PBEsol + Boltzmann transport with a constant mean free path run on NiRhAs [P4/nmm, #129], r2SCAN-relaxed structure (remark: the same calculation in r2SCAN missed its lab check) finished: apparent carrier concentration from the magnitude of the mean Hall coefficient at 295 K = 2.70 ×10²² cm⁻³, carrier Hall mobility normalised to a mean free path of 1 nm at 295 K = 0.796 cm² V⁻¹ s⁻¹
PBEsol + Boltzmann transport with a constant mean free path run on NaSn₅ [P4̄2₁m, #113], r2SCAN-relaxed structure (remark: the same calculation in r2SCAN missed its lab check; so anisotropic that a polycrystal's value can lie far from the mean) finished: apparent carrier concentration from the magnitude of the mean Hall coefficient at 295 K = 0.550 ×10²² cm⁻³, carrier Hall mobility normalised to a mean free path of 1 nm at 295 K = 3.95 cm² V⁻¹ s⁻¹